First-principles data

YAG (Y3Al5O12) (Ia-3d), W on Y's site / DD-RSH-CAM / distance from the W atom to its nearest neighbour, O (charge 0): 2.23 Å / displacement of the W atom from the lattice site (charge 0): 0.00 Å / distance from the W atom to its nearest neighbour, O (charge -1): 2.27 Å / displacement of the W atom from the lattice site (charge -1): 0.15 Å
ferroelectric LiTaO3, interstitial tungsten atom / hybrid DFT (HSE06) (remark: the guest may have taken a host atom's site) / distance from the W atom to its nearest neighbour, O (charge +6): 1.83 Å / distance from the W atom to its nearest neighbour, O (charge +5): 1.84 Å / distance from the W atom to its nearest neighbour, O (charge +4): 1.96 Å / distance from the W atom to its nearest neighbour, O (charge +3): 2.08 Å / distance from the W atom to its nearest neighbour, O (charge +2): 2.11 Å
rhombohedral LiNbO3 (R3c), tungsten dopant on a lithium site / DD-RSH-CAM / distance from the W atom to its nearest neighbour, O (charge -1): 2.09 Å / displacement of the W atom from the lattice site (charge -1): 0.42 Å
HfZrO4 (P-1), interstitial tungsten atom, chemically ordered alloy / DD-RSH-CAM / distance from the W atom to its nearest neighbour, O (charge 0): 2.10 Å
rutile SnO2, interstitial tungsten atom / DD-RSH-CAM (remark: this charge state isn't settled) / distance from the W atom to its nearest neighbour, O (charge +4): 1.83 Å / distance from the W atom to its nearest neighbour, O (charge +3): 1.90 Å
Pb2ZrTiO6 (R3m), W on Pb's site, on the 3a site with 9 O neighbours at a mean 2.77 Å / DFT (r2SCAN) / distance from the W atom to its nearest neighbour, O (charge +4): 1.71 Å / displacement of the W atom from the lattice site (charge +4): 1.03 Å / distance from the W atom to its nearest neighbour, O (charge +3): 1.77 Å / displacement of the W atom from the lattice site (charge +3): 0.99 Å / distance from the W atom to its nearest neighbour, O (charge +2): 1.99 Å / displacement of the W atom from the lattice site (charge +2): 0.82 Å
ZrO2 (Pca21), W on Zr's site / DD-RSH-CAM / distance from the W atom to its nearest neighbour, O (charge -1): 2.08 Å / displacement of the W atom from the lattice site (charge -1): 0.30 Å / distance from the W atom to its nearest neighbour, O (charge -3): 2.03 Å / displacement of the W atom from the lattice site (charge -3): 0.71 Å / distance from the W atom to its nearest neighbour, O (charge -4): 2.01 Å / displacement of the W atom from the lattice site (charge -4): 0.88 Å
cubic Y2O3 (Ia-3), interstitial W / hybrid DFT (HSE06) / distance from the W atom to its nearest neighbour, O (charge 0): 2.28 Å
tetragonal BaTiO3, interstitial tungsten atom / hybrid DFT (HSE06) (remark: the perfect host is probably unstable at 0 K; the guest may have taken a host atom's site; this charge state isn't settled) / distance from the W atom to its nearest neighbour, O (charge +6): 1.79 Å / distance from the W atom to its nearest neighbour, O (charge +5): 1.83 Å / distance from the W atom to its nearest neighbour, O (charge +4): 1.85 Å / distance from the W atom to its nearest neighbour, O (charge +3): 1.86 Å
hexagonal La2O3, tungsten dopant on a lanthanum site / hybrid DFT (HSE06) / distance from the W atom to its nearest neighbour, O (charge +3): 1.92 Å / displacement of the W atom from the lattice site (charge +3): 0.23 Å / distance from the W atom to its nearest neighbour, O (charge +2): 1.91 Å / displacement of the W atom from the lattice site (charge +2): 0.24 Å / distance from the W atom to its nearest neighbour, O (charge 0): 1.87 Å / displacement of the W atom from the lattice site (charge 0): 0.96 Å
sinoite (Si2ON2), tungsten dopant on a silicon site / hybrid DFT (HSE06) / distance from the W atom to its nearest neighbour, O (charge +2): 1.79 Å / displacement of the W atom from the lattice site (charge +2): 0.06 Å / distance from the W atom to its nearest neighbour, O (charge +1): 1.82 Å / displacement of the W atom from the lattice site (charge +1): 0.13 Å / distance from the W atom to its nearest neighbour, O (charge 0): 1.85 Å / displacement of the W atom from the lattice site (charge 0): 0.24 Å
tetragonal PbTiO3, interstitial tungsten atom / DFT (r2SCAN) (remark: this charge state isn't settled) / distance from the W atom to its nearest neighbour, O (charge 0): 2.05 Å
tetragonal HfO2, tungsten dopant on a hafnium site / hybrid DFT (HSE06) (remark: this charge state isn't settled) / distance from the W atom to its nearest neighbour, O (charge +2): 1.82 Å / displacement of the W atom from the lattice site (charge +2): 0.20 Å / distance from the W atom to its nearest neighbour, O (charge +1): 1.87 Å / displacement of the W atom from the lattice site (charge +1): 0.17 Å / distance from the W atom to its nearest neighbour, O (charge 0): 2.02 Å / displacement of the W atom from the lattice site (charge 0): 0.01 Å
Dy2O3 (Ia-3), tungsten dopant on a dysprosium site, at the 8a Wyckoff position with 6 O nearest neighbours, average distance 2.28 Å / DFT (r2SCAN) / distance from the W atom to its nearest neighbour, O (charge +3): 1.95 Å / displacement of the W atom from the lattice site (charge +3): 0.00 Å / distance from the W atom to its nearest neighbour, O (charge +1): 2.08 Å / displacement of the W atom from the lattice site (charge +1): 0.00 Å / distance from the W atom to its nearest neighbour, O (charge -1): 2.18 Å / displacement of the W atom from the lattice site (charge -1): 0.24 Å
B-Ta2O5, tungsten dopant on a tantalum site / hybrid DFT (HSE06) / distance from the W atom to its nearest neighbour, O (charge +1): 1.75 Å / displacement of the W atom from the lattice site (charge +1): 0.02 Å / distance from the W atom to its nearest neighbour, O (charge 0): 1.76 Å / displacement of the W atom from the lattice site (charge 0): 0.04 Å / distance from the W atom to its nearest neighbour, O (charge -1): 1.87 Å / displacement of the W atom from the lattice site (charge -1): 0.09 Å
rhombohedral YOF (R-3m), W on Y's site / DFT (r2SCAN) / distance from the W atom to its nearest neighbour, O (charge +3): 1.81 Å / displacement of the W atom from the lattice site (charge +3): 0.27 Å / distance from the W atom to its nearest neighbour, O (charge +2): 1.83 Å / displacement of the W atom from the lattice site (charge +2): 0.23 Å / distance from the W atom to its nearest neighbour, O (charge -1): 1.93 Å / displacement of the W atom from the lattice site (charge -1): 0.98 Å
ZnInGaO4 (R3m), tungsten dopant on a gallium site / DD-RSH-CAM / distance from the W atom to its nearest neighbour, O (charge +3): 1.81 Å / displacement of the W atom from the lattice site (charge +3): 0.00 Å / distance from the W atom to its nearest neighbour, O (charge +2): 1.81 Å / displacement of the W atom from the lattice site (charge +2): 0.07 Å / distance from the W atom to its nearest neighbour, O (charge +1): 1.91 Å / displacement of the W atom from the lattice site (charge +1): 0.01 Å
cubic perovskite SrTiO3, tungsten dopant on a titanium site / DFT (r2SCAN) / distance from the W atom to its nearest neighbour, O (charge +2): 1.90 Å / displacement of the W atom from the lattice site (charge +2): 0.00 Å
rutile GeO2 (P42/mnm), interstitial W / DD-RSH-CAM (remark: this charge state isn't settled) / distance from the W atom to its nearest neighbour, O (charge +3): 1.87 Å / distance from the W atom to its nearest neighbour, O (charge +2): 1.93 Å
alpha-Al2O3, interstitial tungsten atom / hybrid DFT (HSE06) / distance from the W atom to its nearest neighbour, O (charge +6): 1.77 Å / distance from the W atom to its nearest neighbour, O (charge +2): 2.07 Å / distance from the W atom to its nearest neighbour, O (charge +1): 2.12 Å / distance from the W atom to its nearest neighbour, O (charge 0): 2.18 Å / distance from the W atom to its nearest neighbour, O (charge -2): 2.17 Å
anatase (TiO2), interstitial tungsten atom / hybrid DFT (HSE06) (remark: this charge state isn't settled) / distance from the W atom to its nearest neighbour, O (charge +6): 1.77 Å / distance from the W atom to its nearest neighbour, O (charge +4): 1.91 Å / distance from the W atom to its nearest neighbour, O (charge +3): 1.90 Å / distance from the W atom to its nearest neighbour, O (charge +2): 1.93 Å